Simulation summary

ZrCp(NMe2)3 adsorbed on a free monolayer of MoS2, with one top S in 16 missing, non-dissociative adsorption, θ = 0.72 nm⁻²
functional: r2SCAN+rVV10
remark: not checked against measurements; the gap nearly closes, so it's sensitive to the cell and method
binding energy to the surface (negative if bound): -0.87 eV

β-Si$_3$N$_4$(0001) surface with 6.0 NH$_2$ and 6.0 NH groups per nm², surface N atom (bonded to H and Si, and to Ta of the adsorbate; accepting an H bond from N, donating an H bond to N; level with the adsorbate-free surface's top heavy atom) beside the adsorbed product of the step N-Ta(NtBu)(NEt2)2* + NH3 → N-Ta(NtBu)(NH2)(NEt2)* + HNEt2 (earlier: Ta(NtBu)(NEt2)3 binds at N-H and loses NEt2 as HNEt2), areal coverage of 0.67 per square nanometer
functional: r2SCAN on r2SCAN+rVV10 geometries
remark: the product may have lower forms
ground-state Bader charge of N: -1.78 e
final-state Bader charge of N, including the core-hole charge: -1.47 e

transition state for gas-phase ligand exchange between WH$_3$Cl$_2$ and AlH$_3$ to give WH$_4$Cl and AlH$_2$Cl, doublet path, step 1 of 2
functional: ωB97X-D3(BJ)
W–Cl distance (bond broken in the reaction): 3.43 Å
Mayer bond order of the W–Cl bond broken in the reaction: 0.08
Al–H distance (bond broken in the reaction): 1.79 Å
Mayer bond order of the Al–H bond broken in the reaction: 0.36
r_W–H (bond formed during the reaction): 1.78 Å
Mayer bond order for the tungsten–hydrogen bond established in the course of the reaction: 0.60

GeSi$_3$ in P-4m2, no. 115, cobalt-on-silicon substitution ($\mathrm{Co_{Si}}$), chemically ordered alloy, 1c position with a first shell of 4 Si at a mean radius of 2.36 Å
functional: DD-RSH-CAM
remark: less sure for a partly filled d or f shell; a charge may not be stable; this method missed its lab check
transition level ε(1-/2-) measured down from the CBM: 0.23 eV

unsupported (101) nanosheet comprising 8 cationic layers of orthorhombic Pca21-HfO$_2$, polarization along c, 1 oxygen ion(s) per 36 Å² cell shifted from the negative face to the positive face
functional: HSE06 on r2SCAN+rVV10 geometries
remark: not checked against measurements; the bare film is only metastable
change in ionization potential relative to the bare film (from the bulk VBM, averaged over both surfaces): -0.73 eV

Be-doped cubic BN (F-43m) with 3.12% of the B sites substituted (2.7×10²¹ cm⁻³), without spin-orbit coupling, periodic arrangement of neutral dopant atoms, undoped bulk r2SCAN cell dimensions
functional: LAK on r2SCAN geometries
remark: not checked against measurements
computed band gap of the pristine host: 5.528 eV

α-cristobalite SiO2(101) with 4.9 single silanols per nm², Mo atom (in C6H18MoN3; bonded to 3 N, and to O of the surface) of the adsorbed product of the step O-H* + Mo(NMe2)4 → O-Mo(NMe2)3* + HNMe2, coverage 0.61 per nm²
functional: HSE06 ΔSCF on r2SCAN+rVV10 geometries
remark: not checked against measurements; the product may have lower forms; less sure for a transition metal in a compound
core-level Mo 3d5/2 binding-energy shift (relative to Mo bonded to 4 N in gaseous Mo(NMe2)4): 1.10 eV

IrSi in Pnma, no. 62, cleavage fracture on (001) planes, MnP-type structure, axes b < a < c, with a stepped cut in a cell of 5.54 × 6.50 Å
functional: RPBE on rescaled r2SCAN geometries
remark: not checked against measurements; may be of another magnetic state
Griffith work of fracture after relaxation (both fracture surfaces together, lowest-energy structure identified by r2SCAN): 3.55 J/m²

bixbyite In2O3 in Ia-3, Al on In's site next to Zn on In's site, charge 0, spin 1/2, on the In site with 6 O at a mean 2.18 Å and the In site with 6 O at a mean 2.19 Å, about C1 symmetry, nucleus: In with 6 O at 2.13 to 2.35 Å, 2.35 Å from the atom with the most spin
functional: DD-PBE0 on HSE06 geometries
remark: a lower, rearranged state exists
quadrupolar coupling constant C$_Q$ of ¹¹⁵In: 192 MHz
atomic spin population (Voronoi partitioning): -0.005 electrons

C54 TiSi$_2$(001)/bcc Ta(110) coincidence interface with P at a substitutional Ti site, most stable site, one solute atom per 1.18 nm², matched at 6:15 surface cells, rotated by 10.7°, Ta strained by 1.6% and 0.2%, with a the shortest axis and c the longest
functional: r2SCAN meta-GGA
remark: an idealized interface, with no sites tried inside the Ta
r$_{min}$(P–Si) measured from the solute: 2.35 Å
r$_{min}$(P–Ta) measured from the solute: 2.40 Å
r$_{min}$(P–Ti) measured from the solute: 2.69 Å
q$_{Bader}$ of the P solute: -1.25 e
V$_{Voronoi}$ of the P solute: 15.5 Å³

pristine (10-10) surface of wurtzite ZnO, ordered monolayer of the carboxylic acid C7H6O2 (R-COOH → RCOO* + H*, R = phenyl, H* on a surface anion)
functional: BEEF-vdW on rev-vdW-DF2 geometries
remark: not checked against measurements; a small difference, which magnifies errors
ΔE per added molecule (2.39 → 2.98 molecules/nm², ΔE < 0 favorable): -2.6 eV
ΔE per added molecule (2.98 → 3.98 molecules/nm², ΔE < 0 favorable): -1.4 eV

bilayer of HfSSe (S-Hf-Se from the bottom) in AbC BaC stacking, site order: bottom to top, uppercase = anion
functional: optB86b-vdW
remark: not checked against measurements
change in electrostatic potential from the bottom vacuum to the top vacuum: -64.4 mV
interlayer shear mode frequency in the rigid-layer approximation: 12.6 cm^-1
LB mode frequency (rigid-layer approximation): 28.9 cm^-1

crystalline Si$_3$Ge (P-4m2) with 1.9×10²⁰ cm⁻³ of In impurities at 0.521% Si-site occupancy, ordered (non-random) alloy, ordered array of neutral dopants, site adjacent to 2 Si and 2 Ge atoms, undoped-host r2SCAN cell, site point group C2v, SOC off
functional: r2SCAN meta-GGA
remark: the same calculation in HSE06 missed its lab check; another form is close in energy, and other methods may prefer it; the mass is rough, as the band is strongly mixed
hole optical effective mass: 0.340 m0
bare plasma energy: 0.874 eV

clean InP(110) surface after uptake of 8.2 Br atoms/nm², removal of one surface atom as InBr3(g), surface unit cell of 1.47 nm²
functional: rev-vdW-DF2//r2SCAN+rVV10
remark: not checked against measurements; a rebuilt layer, which a real surface needn't reach; an upper bound
ΔE$_{removal}$ at the most favorable site found, with any ligands drawn from the surface: 3.13 eV

Cl substituting for Si at the coincidence interface of tetragonal MoSi2(110) with bcc Ta(110), one solute atom per 1.06 nm², matched at 3:7 surface cells, rotated by 24.7°, Ta strained by 1.4% and -3.1%
functional: r2SCAN meta-GGA
remark: this method missed its lab check; an idealized interface, with no sites tried inside the Ta; the conductor would break within itself first
change in Griffith work of interfacial separation per solute atom (Rice-Wang, negative if embrittling), solute on the MoSi$_2$ fracture surface: -3.60 eV
segregation-induced change in W$_{sep}$ per unit area (solute staying on the MoSi$_2$ fracture surface): -0.54 J/m²

gas-phase dissociative electron attachment e⁻ + SnH$_3$(hmds) → SnH$_3$ + hmds⁻, hmds: bis(trimethylsilyl)amido
functional: ωB97M-V//ωB97X-D3(BJ)
remark: not checked against measurements
thermochemical onset at 0 K: 0.81 eV

anatase (TiO$_2$), nickel-on-titanium substitution ($\mathrm{Ni_{Ti}}$), charge +2, spin 1, about C2 symmetry, nucleus: O with 1 Ni at 1.84 Å and 2 Ti at 2.16 to 2.37 Å, with the most spin, mean of 2 alike
functional: r2SCAN on HSE06 geometries
remark: a lower, rearranged state exists; in a test radical the isotropic part was over 25% off the all-electron value
¹⁷O hyperfine coupling (A$_{xx}$ + A$_{yy}$ + A$_{zz}$)/3: -54.5 MHz
¹⁷O anisotropic HFCC A$_{aniso}$ (A∥ = A$_{iso}$ + 2A_aniso): -61.9 MHz

Ge(110), with one H on each top Ge atom, etch step (*Ge)(*GeH)2GeH + Br2(g) → (*Ge)(*GeH)GeHBr + *GeHBr (Br2 breaking the Ge-Ge chain bond), 1.36 nm² cell
functional: r2SCAN+rVV10
ZPE(product) − ZPE(separated reactants): 0.05 eV

beta-Ga$_2$O$_3$, beryllium-vacancy pair ($\mathrm{Be_{Ga}}$–$\mathrm{V_{Ga}}$), charge -1, spin 1/2, on the Ga site with 4 O at a mean 1.84 Å and the Ga site with 6 O at a mean 2.00 Å, about C1 symmetry, nucleus: Ga with 4 O at 1.80 to 1.97 Å, 2.78 Å from the atom with the most spin
functional: HSE06 hybrid DFT
remark: this charge is never the stable one; the ground state is unsure
⁶⁹Ga nuclear quadrupole coupling eQV_zz/h: 48.6 MHz
EFG asymmetry parameter η: 0.64
atomic spin population (Voronoi partitioning): -0.001 electrons
site-projected net spin of s character (PAW sphere): -0.002 electrons
integrated p spin density inside the atomic PAW sphere: -0.004 electrons
N$_d$↑ − N$_d$↓ in the atom's PAW sphere: 0.003 electrons

amorphous InGaZnO_x (In/Ga/Zn molar ratio 2/3/1), O atom (neighbours Ga at 1.83 Å (which has 4 O), Ga at 1.87 Å (5 O), In at 2.06 Å (6 O)), defect-free, melt-quenched sample 3, broadened by 1 eV, energy scale aligned to the experimental peak of ZnO
functional: r2SCAN with a full core hole
remark: not checked against measurements; a learned potential made the glass
cross section at the 1st of 4 maxima in the O K-edge NEXAFS spectrum: 1.01 Mb
O K-edge XANES peak height (absolute cross section, 2nd of 4 peaks): 0.93 Mb
σ$_{peak}$ (O K-edge XAS, peak 3 of 4): 0.73 Mb
O K-edge absorption cross section at the 4th of 4 peaks: 0.39 Mb

HfZrO$_4$ in Pc, no. 7, nitrogen-on-oxygen substitution ($\mathrm{N_{O}}$), O position, neighbour shell 2 Hf + 1 Zr averaging 2.11 Å, spin moment 0 μB at q = +1, 1 μB at q = 0
functional: HSE06 hybrid DFT
remark: a lower electronic state was found; one charge is never the lowest (negative U); one vibration describes it poorly; the host also self-traps holes; from an extrapolated curve; such barriers missed their lab check, and real ones can be far lower
Marcus activation energy for hole capture by the defect in charge state 0: 0.14 eV

hydroxylated monoclinic ZrO$_2$ (-111) with a bridging OH density of 4.5 nm⁻², reaction O-H* + Ti(OiPr)4 → O-Ti(OiPr)3* + iPrOH (first ligand exchange), 1.33 nm² surface cell
functional: r2SCAN+rVV10
ΔZPE‡ relative to the adsorbed pre-reaction complex: -0.10 eV
ΔZPE (separated reactants → transition state): -0.11 eV
ZPE correction to the reaction energy from separated reactants to separated products: 0.01 eV

Al diffusion along the coincident-site Ru(0001)/TiN(111) heterointerface (Ti-terminated TiN), 16:13 lattice match, 13.9° rotation, strains of 0.3% and 0.3% in TiN
functional: RPBE
remark: the same calculation in r2SCAN missed its lab check; an idealized interface
ΔE$_{seg}$ (reference: most stable solute site in bulk Ru, negative = segregation favored): -0.25 eV

4H-SiC(000-1), with one H on each top C atom, etch step (*Si)3CH + Cl(g) → (*Si)3C• + HCl(g) (Cl• taking H), 0.98 nm² cell
functional: r2SCAN+rVV10
remark: on the hexagonally stacked one of this polytype's two terraces; without the halogen atom's spin-orbit coupling
ZPE correction to the reaction energy (separated reactants → separated products): -0.11 eV

surface-bound S atom on a slab of NiSi(010) with Ni and Si in the top layer, lattice parameters ordered b < a < c, 1.7 atoms nm⁻² S, most stable position
functional: rev-vdW-DF2
lowest of the three S normal-mode frequencies in a rigid host: 165 cm^-1
S vibrational frequency (second highest of three modes, frozen lattice): 246 cm^-1
vibrational wavenumber of S in the frozen host (highest of its three modes): 291 cm^-1

InGaZnO$_4$ glass, reaction Ga-O + H2O → Ga-OH + H-O of one molecule with one Ga-O bond, at one 2.13 Å bond picked for a low transition state, with the attacked Ga bonded to 5 O, and the leaving O to 2 Zn, 1 In and 1 Ga at angles of 93°, 121° and 129° to the bond, in the product
functional: r2SCAN+rVV10
remark: a learned potential made the glass; other bonds change too; the molecule falls apart with no barrier
Ga(attacked)–O(leaving) distance: 3.08 Å
interatomic distance from the attacked Ga center to the O of the reacting molecule: 1.91 Å
internuclear distance r from the transferred H to the O of the attacking molecule: 1.45 Å
distance of the transferred hydrogen atom from the leaving oxygen atom: 1.03 Å

amorphous Ga-Zn oxide (Ga:Zn = 1:5), O atom (neighbours Ga at 1.81 Å (which has 4 O), Zn at 1.99 Å (4 O), Zn at 2.00 Å (4 O), Zn at 2.20 Å (5 O)), defect-free, quenched sample 1, 1 eV broadening, energy scale calibrated to ZnO's measured peak
functional: LAK with a full core hole on r2SCAN geometries
remark: not checked against measurements; a learned potential made the glass
cross section at the 1st of 2 maxima in the O K-edge NEXAFS spectrum: 1.05 Mb
O K-edge XANES peak height (absolute cross section, 2nd of 2 peaks): 0.32 Mb

cubic Y$_2$O$_3$, germanium-zirconium pair ($\mathrm{Ge_{Y}}$–$\mathrm{Zr_{Y}}$), lowest-energy structure taken separately for each charge
functional: HSE06 hybrid DFT
remark: the supercell may bias an open shell's anisotropy; not checked against measurements
ΔE$_f$ (q = -1, E$_F$ = E$_{VBM}$) at a hydrostatic volume change ΔV/V$_0$ = -1.5%: 15 meV
ΔE$_f$ (q = -1, E$_F$ = E$_{VBM}$) at a hydrostatic volume change ΔV/V$_0$ = +1.5%: -23 meV
formation energy relative to the unstrained crystal at -2% biaxial strain in the (001) plane, most stable orientation, defect charge -1, Fermi energy at the valence band edge: -132 meV
formation energy relative to the unstrained crystal at +2% biaxial strain in the (001) plane, most stable orientation, defect charge -1, Fermi energy at the valence band edge: -221 meV
formation energy at -1% strain under [110] uniaxial stress relative to the unstrained crystal, charge state -1, energetically most favourable orientation, Fermi level at the valence band maximum: -68 meV
formation energy at +1% strain under [110] uniaxial stress relative to the unstrained crystal, charge state -1, energetically most favourable orientation, Fermi level at the valence band maximum: -61 meV

2H-AlN, scandium-hydrogen pair ($\mathrm{Sc_{Al}}$–$\mathrm{H_{i}}$), total magnetic moment 0 μB for q = +1 and 1 μB for q = 0, metastable configuration at q = +1
functional: HSE06 hybrid DFT
remark: one charge is never the lowest (negative U); such values missed their lab check
relaxation energy in charge state +1, from the equilibrium geometry of charge state 0: 3.53 eV
relaxation energy in charge state 0, from the equilibrium geometry of charge state +1: 1.45 eV

amorphous Ga-Zn mixed oxide with a molar Ga-to-Zn ratio of 2:1, Ga atom (bonded to 4 O at 1.82 to 1.88 Å) (the lower in coupling of 2 such), no defects, quench #6
functional: r2SCAN meta-GGA
remark: such values missed their lab check; a learned potential made the glass
⁷¹Ga NMR quadrupolar coupling parameter C_Q: -6.8 MHz
EFG asymmetry parameter η: 0.71

Se-doped 4H-SiC (P6₃mc, 1.56% of Si sites substituted, 7.6×10²⁰ cm⁻³), dopants: neutral and periodic, site: quasi-cubic, neighbors: 4 C, lattice: undoped r2SCAN, site symmetry: 3m, SOC: off
functional: TASK on r2SCAN geometries
remark: not checked against measurements; another form is close in energy, and other methods may prefer it
doped-to-undoped conduction band velocity ratio at the filling level for one electron per dopant, corrected for supercell band folding: 0.77
Bloch character of the unfolded conduction band at the filling level for one electron per dopant atom: 76 %
selenium admixture in the conduction band at the level reached if each dopant gave one electron: 17 %
replaced-atom character of the undoped conduction band at the energy corresponding to a filling of one electron per dopant: 0.9 %

the intermediate in the aqueous cleavage of the Al-Sb bond of AlCl2(H2O)-SbH2 (a cluster model of AlSb) by H3PO4, 3 further explicit waters, etchant at 1 mol/L, a path on which the metal first binds the new group; at this point: with the bond whole and a new group other than water on the metal
functional: B3LYP-D4/C-PCM
Al(central)–Sb(leaving) bond length: 2.650 Å